DFT results

With B3LYP, we obtain for Mg26NiSe27 (space group Fm-3m, cubic) an enthalpy of formation of -1.42 eV atom⁻¹.

With DFT (r2SCAN), we obtain for Ba3Np2O7 (space group I4/mmm, tetragonal) (remark: the magnetic order is undecided) a magnetic moment of 0.00 μB per atom.

Calculations on GdRu2Si2 (space group I4/mmm, tetragonal) with DFT (r2SCAN) yield an atomic volume of 16.7 Å³/atom.

Calculations on BaZn(CN2)2 (space group Pbca, orthorhombic) with hybrid DFT (HSE06) yield a computed VBM–CBM gap of 5.05 eV.

With DFT (r2SCAN), we obtain for Dy3Ag3As4 (space group I-43d, cubic) (remark: 4f moments left out) a magnetic moment of 0.00 μB per atom.

Calculations on Cd5OS4 (space group I-4, tetragonal) with DFT (r2SCAN) yield a mass per unit volume of 5.06 g/cm^3, an E_hull (compound itself excluded from the hull) of 39 meV/atom and a cohesive energy of 2.86 eV atom⁻¹.

With DFT (r2SCAN), we obtain for HoPtIn (space group P-62m, hexagonal) a shear modulus G of 37 GPa and a Young's modulus E of 99 GPa.

With r2SCAN+rVV10, we obtain for CdUF6(100) surface (space group Fm-3m, cubic) an E_surf of 0.31 J/m².

With DFT (r2SCAN), we obtain for Rb2SiS3(110) surface (space group C2/m, monoclinic) an E_surf of 0.20 J/m².

With DFT (r2SCAN), we obtain for K2Nb3F9(10-1) surface (space group P-1, triclinic) an E_surf of 0.22 J/m².

With DFT (r2SCAN), we obtain for LiRu3Al4 (space group Pmmm, orthorhombic) a magnetic moment of 0.00 μB per atom.

Calculations on TmRhZn (space group Pnma, orthorhombic) with DFT (r2SCAN) (remark: 4f moments left out) yield a magnetic moment of 0.00 μB per atom.

With DFT (r2SCAN), we obtain for Au10In3 (space group P63/m, hexagonal) a computed VBM–CBM gap of 0.00 eV.

With the study of doping limits (r2SCAN, against HSE06's band edges), we obtain for Cu2ZnGeTe2S2 (space group C2) a lowest Fermi level attainable by p-type doping, referenced to the VBM of -0.16 eV and an n-type Fermi-level limit below EC of 0.59 eV.

With r2SCAN+rVV10, we obtain for dipotassium tungstate(20-1) surface (space group C2/m, monoclinic) an E_surf of 0.34 J/m².

With DFT (r2SCAN), we obtain for Y5SnSe5 (space group C2/m, monoclinic) a mass per unit volume of 5.28 g/cm^3, an E_hull (compound itself excluded from the hull) of 2 meV/atom, a cohesive energy of 5.24 eV atom⁻¹ and an electronic density of states at the Fermi level N(EF) of 0.20 per eV per atom.

Calculations on a neutral vacant Ti site in Pb2Ti3O8 (space group C2/m, monoclinic) (Ti-rich) with r2SCAN+rVV10 yield a formation enthalpy of 11.61 eV.

Calculations on the (015) surface of NbPd2 (space group Immm) with DFT (r2SCAN) yield a work function φ of 4.54 eV.

With r2SCAN+rVV10, averaged at 300 K, we obtain for beta-sodium metaaluminate an avg. mh* of 4.74 m0.

Calculations on W31Ga(311) surface (space group Fm-3m, cubic) with DFT (r2SCAN) yield an E_surf of 3.90 J/m².

With derived from HSE06, and from the study of self-trapping (r2SCAN, with the carrier's self-interaction removed), with any spin-orbit correction, we obtain for TiGeO4 (space group I41md, tetragonal) a computed Eg (incl. any SOC shift) − small electron polaron level depth of 2.52 eV.

Calculations on Zn8SnSi7Sb4As12 (space group P1, triclinic) with r2SCANh yield a computed SOC-corrected band gap of 1.33 eV, a mass per unit volume of 4.97 g/cm^3 and an E_hull (compound itself excluded from the hull) of 42 meV/atom.

Calculations on Hf2GeN(10-12) surface (space group P63/mmc, hexagonal) with DFT (r2SCAN) yield a work function φ of 3.96 eV.

With r2SCAN+rVV10, we obtain for a N interstitial in ordered In0.75Ga0.25Bi (space group P-43m, cubic) a volume change on inserting one N atom of -85.9 Å^3 and a net cell magnetic moment change ΔM for one added N atom of 0.00 μ_B.